Relaxed structures from a DFT study of a free-standing (101) film of 8 cation layers cut from polar orthorhombic (Pca21) ZrO2; polar axis c, with 1 HCl taken up on each face per 37 Å² cell, faces named by its polarization as cut

They can include metastable forms, forms that only their symmetry keeps from distorting, and reference structures, such as a clean host or a free molecule. Many lattices were held, and may come from another functional. Learned potentials proposed many of the starting structures, and made any amorphous part.

A film (2 Cl, 2 H, 32 O and 16 Zr atoms), relaxed in r2SCAN+rVV10:
52
Lattice="5.0622 0 0 0 7.3253 0 0 0 31.1" pbc="T T F"
Cl 0.486 0.574 7.001
H 4.501 2.395 8.084
O 4.605 2.939 8.879
O 2.48 5.751 9.038
Zr 1.317 0.069 9.238
O 2.161 2.05 9.408
Zr 1.272 4.042 9.439
O 0.049 5.704 9.439
O 4.994 0.599 10.669
Zr 3.678 2.147 10.816
Zr 3.799 5.805 10.944
O 2.584 4.114 10.993
O 2.495 0.084 11.107
O 0.071 3.726 11.173
O 2.621 2.202 12.623
O 5.015 6.022 12.59
Zr 1.305 0.257 12.859
Zr 1.338 3.832 12.874
O 0.131 1.918 13.086
O 2.472 5.595 13.056
O 2.587 0.4 14.46
O 0.025 4.101 14.461
Zr 3.854 2.043 14.643
Zr 3.826 5.715 14.597
O 0.056 0.001 14.83
O 2.552 3.658 14.785
O 0.061 2.202 16.285
O 2.628 5.852 16.282
Zr 1.35 0.152 16.44
Zr 1.343 3.829 16.488
O 2.611 1.784 16.599
O 0.125 5.485 16.71
O 2.781 3.901 17.933
O 0.174 0.354 18.12
Zr 3.859 1.961 18.238
Zr 3.862 5.607 18.287
O 2.717 0.01 18.416
O 0.145 3.576 18.514
O 2.509 2.12 19.89
Zr 1.401 0.079 20.008
O 2.358 5.39 20.022
O 4.91 5.919 20.129
Zr 1.19 3.705 20.278
O 0.003 1.541 20.475
O 2.655 0.133 21.644
O 4.8 3.775 21.606
Zr 3.607 2.046 21.848
Zr 3.603 5.439 21.794
O 2.39 3.691 22.054
O 4.602 6.108 23.296
H 4.695 6.884 23.864
Cl 4.419 1.757 24.099

A film (2 Cl, 2 H, 32 O and 16 Zr atoms), relaxed in r2SCAN+rVV10:
52
Lattice="5.0622 0 0 0 7.3253 0 0 0 31.2" pbc="T T F"
Cl 0.824 0.834 6.987
H 4.495 2.433 8.211
O 4.545 3.043 8.962
O 2.513 5.727 9.04
Zr 1.29 0.077 9.258
O 0.081 5.698 9.298
Zr 1.313 4.064 9.504
O 2.067 2.066 9.679
O 4.593 0.562 10.282
Zr 3.809 5.867 10.797
Zr 3.771 2.278 10.922
O 0.026 3.956 11.196
O 2.549 4.189 11.174
O 2.11 7.095 11.201
O 2.536 2.032 12.636
O 4.571 6.399 12.649
O 0.003 1.856 12.789
Zr 1.277 3.731 12.933
Zr 1.284 0.189 13.024
O 1.999 5.547 13.532
O 4.517 4.033 13.997
Zr 3.816 2.052 14.484
Zr 3.824 5.847 14.62
O 2.545 0.378 14.74
O 0.011 0.229 14.884
O 1.99 3.149 14.852
O 4.529 2.611 16.317
O 2.556 5.535 16.305
O 0.015 5.387 16.442
Zr 1.293 7.237 16.562
Zr 1.294 3.728 16.68
O 1.975 1.735 17.17
O 4.509 0.198 17.645
Zr 3.816 2.039 18.207
Zr 3.825 5.598 18.205
O 2.562 3.886 18.382
O 0.009 3.764 18.533
O 1.997 6.695 18.507
O 2.507 1.699 19.942
O 5.027 1.561 19.953
O 4.515 6.028 20.123
Zr 1.266 3.377 20.201
Zr 1.297 7.193 20.387
O 1.901 5.248 20.677
Zr 3.755 1.742 21.635
O 4.862 3.63 21.55
Zr 3.532 5.163 21.872
O 2.78 7.266 21.852
O 2.483 3.25 22.038
O 0.314 0.578 22.298
H 0.732 0.34 23.13
Cl 4.004 5.477 24.213
